DFT results

NH2 on suspended monolayer hexagonal BN, coverage 0.74 per nm², intact by r2SCAN+rVV10 -> min. nonbonded d(N···B), N in adsorbate, B in surface 2.92 Å, largest adsorption-induced change in N-H bond length 0.001 Å